With DD-PBE0 on HSE06 geometries, we obtain for a gold substitutional on gallium (Au_Ga) in zinc blende gallium monophosphide (charge -1, spin 1/2, about Cs symmetry, nucleus: P with 4 Ga at 2.36 to 2.38 Å, 7.69 Å from the atom with the most spin, mean of 2 alike) (remark: the isotropic part lacks core polarization) a ³¹P Fermi contact hyperfine constant of 27.9 MHz and a ³¹P anisotropic hyperfine coupling constant b (A∥ = a + 2b) of 9.54 MHz.